Calculated properties

WC predicts that rhombohedral Sc3C2 in R-3c, No. 167 (remark: doubtful: it includes the strain energy of another functional's geometry) has an E − E(P-3m1) of 19.34 meV atom⁻¹. LDA predicts that hexagonal BaSi2 in P6/mmm, No. 191 (remark: doubtful: it includes the strain energy of another functional's geometry) has an E − E(P-3m1) of 17.67 meV atom⁻¹. SevenNet-0 (machine-learned potential) predicts that orthorhombic Hf2N in Pnnm, No. 58 has an E − E(P-3m1) of 59.85 meV atom⁻¹. PBEsol gives rhombohedral La2O3 in R-3c, No. 167 an E − E(P-3m1) of 53.98 meV atom⁻¹. r2SCAN gives orthorhombic MgZn2O3 in Immm, No. 71 an E − E(P-3m1) of -2.47 meV atom⁻¹. LDA predicts that tetragonal ScAgTe2 in P-4m2, No. 115 has an E − E(P-3m1) of 77.45 meV atom⁻¹. MS-B86bl predicts that tetragonal GeP in I4mm, No. 107 (remark: doubtful: it includes the strain energy of another functional's geometry) has an E − E(P-3m1) of 30.84 meV atom⁻¹. rSCAN gives SrAg2Se2 in R-3m (remark: doubtful: it includes the strain energy of another functional's geometry) an E − E(P-3m1) of 74.03 meV atom⁻¹.